Simulation summary

According to r2SCAN on HSE06 geometries, C on N's site next to Zr on Al's site in wurtzite AlN (P63mc) (charge +1, spin 1/2, about C3v symmetry, nucleus: Al with 4 N at 1.89 to 1.90 Å, 2.87 Å from the atom with the most spin) has an aluminum-27 nuclear quadrupole coupling eQV_zz/h of 1.79 MHz and a net unpaired spin inside the atomic Voronoi polyhedron of -0.002 electrons.
According to r2SCAN on HSE06 geometries, the (C_O–Cl_O) defect complex in sapphire (Al2O3) (charge 0, spin 1/2, about C1 symmetry, nucleus: Al with 5 O at 1.86 to 2.08 Å and 1 C at 1.90 Å, 1.9 Å from the atom with the most spin) has an aluminum-27 nuclear quadrupole coupling eQV_zz/h of -15.1 MHz and a net unpaired spin inside the atomic Voronoi polyhedron of 0.015 electrons.